With DFT (PBEsol), we obtain for tellurium-site antimony in Y2Se2Te in Immm (sublattice concentration 1/7) a M_tot per cell of 1 μ_B and a largest single-site spin moment (m_max) of 0.436 μ_B.
Calculations on sulfur-site phosphorus (next to 1 Co and 3 Cr) in Cr4CoGaS8 in F-43m (sublattice concentration 1/32) with DFT (PBEsol) (remark: doubtful: the moment doesn't fit the electron count, so bands are partly filled on this k-mesh) yield a M_tot per cell of 36 μ_B and a largest single-site spin moment (m_max) of 2.517 μ_B.
Calculations on bromine-site sulfur in LiBrF4 in I-4 (25% S substitution) with PBEsol+SOC yield a M_tot per cell of 1 μ_B, a largest single-site spin moment (m_max) of 0.421 μ_B and a magnitude of the largest atomic orbital magnetic moment of 0.000 μ_B.
With DSH, we obtain for chromium-site manganese in CrAl in Fd-3m (sublattice concentration 1/16) (remark: doubtful) a M_tot per cell of 0.489 μ_B and a largest single-site spin moment (m_max) of 4.300 μ_B.
With HSE06 hybrid DFT, we obtain for a neutral missing gallium atom (4-fold site) in Cs2Ga3 in Fmmm (cell size N_atoms = 30) (remark: doubtful) a M_tot per cell of 0.255 μ_B and a largest single-site spin moment (m_max) of 0.037 μ_B.
With r2SCAN meta-GGA, we obtain for a neutral missing vanadium atom (site 1 of 2) in MgV2HfO6 in R3 (cell size N_atoms = 40) a M_tot per cell of 11 μ_B and a largest single-site spin moment (m_max) of 1.599 μ_B.
Calculations on Ir substituting for Fe (site 1 of 2) in FeSi2 in Cmce (1 in 8) with optPBE-vdW yield a M_tot per cell of 1 μ_B and a largest single-site spin moment (m_max) of 0.181 μ_B.
With r2SCAN meta-GGA, we obtain for C substituting for B in Fe2Rh6B in Fm-3m (1 in 4) (remark: doubtful) a M_tot per cell of 37.07 μ_B.
With r2SCAN meta-GGA, we obtain for oxygen-site chlorine (site 2 of 2) in ReO2F3 in P21/c (sublattice concentration 1/16) a M_tot per cell of 1 μ_B.
With LAK, we obtain for a neutral boron self-interstitial in PbBAsO5 in P31 (cell size N_atoms = 24) a M_tot per cell of 1 μ_B and a largest single-site spin moment (m_max) of 0.292 μ_B.
With r2SCAN meta-GGA, we obtain for tantalum-site hafnium (next to 12 Co, 3 Ta and 1 Ti) in TiTa2NbCo8 in Cm (sublattice concentration 1/6) (remark: doubtful: two programs disagree under PBEsol) a M_tot per cell of 33.32 μ_B.
Calculations on a neutral missing oxygen atom (4-fold site) in NaUO4 in R-3m (cell size N_atoms = 24) with r²SCAN+SOC yield a M_tot per cell of 1.738 μ_B, a largest single-site spin moment (m_max) of 0.232 μ_B and a magnitude of the largest atomic orbital magnetic moment of 0.056 μ_B.
Calculations on magnesium-site iron in chalcopyrite MgSiAs2 (sublattice concentration 1/10) with DFT (PBEsol) yield a M_tot per cell of 4 μ_B and a largest single-site spin moment (m_max) of 3.030 μ_B.
With r2SCAN meta-GGA, we obtain for a neutral In vacancy (next to 1 As and 3 P) in In3Ga3P2As4 in P3m1 (48-atom cell) (remark: doubtful: the moment doesn't fit the electron count, so bands are partly filled on this k-mesh) a M_tot per cell of 1.217 μ_B and a largest single-site spin moment (m_max) of 0.386 μ_B.
With optPBE-vdW, we obtain for neutral antisite platinum on the magnesium sublattice in MgPt3O8 in R-3m (cell size N_atoms = 48) a M_tot per cell of 0.002 μ_B and a largest single-site spin moment (m_max) of 0.000 μ_B.
Calculations on lithium-site magnesium (site 3 of 4) in Li4CuCl5 in R3m (sublattice concentration 1/16) with BEEF-vdW (remark: doubtful: the moment doesn't fit the electron count, so bands are partly filled on this k-mesh) yield a M_tot per cell of 0.556 μ_B and a largest single-site spin moment (m_max) of 0.030 μ_B.
Calculations on gallium-site lead in In3GaSe4 in P3m1 (sublattice concentration 1/4) with DFT-LDA (remark: doubtful: the moment doesn't fit the electron count, so bands are partly filled on this k-mesh) yield a M_tot per cell of 0.556 μ_B and a largest single-site spin moment (m_max) of 0.147 μ_B.
Calculations on iodine-site sulfur (site 2 of 4) in RaI4 in P-1 (sublattice concentration 1/24) with r²SCAN+D3(BJ)-ATM yield a M_tot per cell of 1 μ_B and a largest single-site spin moment (m_max) of 0.315 μ_B.
With r²SCAN+rVV10, we obtain for tantalum-site hafnium in VTaO4 in I41md (sublattice concentration 1/6) a M_tot per cell of 11 μ_B and a largest single-site spin moment (m_max) of 1.623 μ_B.
Calculations on uranium-site tantalum in η-UO3 (sublattice concentration 1/8) with r2SCAN meta-GGA yield a M_tot per cell of 1 μ_B and a largest single-site spin moment (m_max) of 0.743 μ_B.
Calculations on magnesium-site scandium (4-fold site) in Mg2SiO4 in Cmc21 (sublattice concentration 1/12) with DFT-LDA (remark: doubtful: the moment doesn't fit the electron count, so bands are partly filled on this k-mesh) yield a M_tot per cell of 0.808 μ_B and a largest single-site spin moment (m_max) of 0.560 μ_B.
Calculations on Cu substituting for Li (site 2 of 2) in hexagonal LiO in P63/mmc (1 in 16) with DFT (PBEsol) (remark: doubtful: the moment doesn't fit the electron count, so bands are partly filled on this k-mesh) yield a M_tot per cell of 1.229 μ_B and a largest single-site spin moment (m_max) of 0.187 μ_B.
Calculations on Al substituting for Zn in Zn2Cr3O8 in C2/m (1 in 4) with HSE06 hybrid DFT yield a M_tot per cell of 13 μ_B and a largest single-site spin moment (m_max) of 2.194 μ_B.
Calculations on aluminum-site zinc (site 2 of 2) in BaAl4O7 in C2/c (sublattice concentration 1/8) with DFT (PBEsol) yield a M_tot per cell of 1 μ_B and a largest single-site spin moment (m_max) of 0.175 μ_B.
With r²SCAN+D3(BJ)-ATM, we obtain for niobium-site hafnium (site 2 of 2) in BiNbO4 in P-1 (sublattice concentration 1/4) a M_tot per cell of 1 μ_B and a largest single-site spin moment (m_max) of 0.180 μ_B.
Calculations on a neutral Te vacancy (next to 1 Pt and 2 V) in a sheet of PtV2Te6 (27-atom cell) with DFT (PBEsol) (remark: doubtful) yield a M_tot per cell of 2.632 μ_B.
Calculations on lanthanum-site gadolinium (next to 1 Bi, 2 Ge and 3 Te) in La4GeBiTe2 in P2/m (sublattice concentration 1/16) with HSE06 hybrid DFT yield a M_tot per cell of 7.067 μ_B and a largest single-site spin moment (m_max) of 6.928 μ_B.
Calculations on germanium-site chromium in GeSe2 in I-42d (sublattice concentration 1/10) with DFT (PBEsol) yield a M_tot per cell of 2 μ_B and a largest single-site spin moment (m_max) of 1.868 μ_B.
With DFT (PBEsol), we obtain for aluminum-site cobalt (4-fold site) in Ca2Al2O5 in Ima2 (sublattice concentration 1/8) a M_tot per cell of 4 μ_B and a largest single-site spin moment (m_max) of 2.635 μ_B.
With r2SCAN meta-GGA, we obtain for Si substituting for B in Al6BAs7 in R3m (1 in 4) (remark: doubtful: the moment doesn't fit the electron count, so bands are partly filled on this k-mesh) a M_tot per cell of 0.556 μ_B and a largest single-site spin moment (m_max) of 0.106 μ_B.
With r2SCAN meta-GGA, we obtain for Ir substituting for Nb in wolframite-type ScNbO4 in P2/c (1 in 4) a M_tot per cell of 2 μ_B and a largest single-site spin moment (m_max) of 0.934 μ_B.
With DFT-LDA, we obtain for Ba substituting for Cs in Cs2ZnS2 in Ibam (1 in 12) (remark: doubtful: the run may have ended in a false, metastable or unconverged electronic or spin state) a M_tot per cell of 0.001 μ_B and a largest single-site spin moment (m_max) of 0.000 μ_B.